Simulation summary

TiCu2 in Fd-3m; SOGGA11; lowest optical phonon frequency at Γ (imaginary shown as negative) 97.99 cm-1
MgAgAs-type TiPtGe, biaxially strained by -1.6% in the (001) plane; r2SCAN; lowest optical phonon frequency at Γ (imaginary shown as negative) 194.7 cm-1
cubic ZrIrLiAl in No. 216; SevenNet-l3i5 (machine-learned potential); lowest optical phonon frequency at Γ (imaginary shown as negative) 91.65 cm-1
tetragonal Al2BP2As in No. 119; PET-OMat-S (machine-learned potential); lowest optical phonon frequency at Γ (imaginary shown as negative) 99.17 cm-1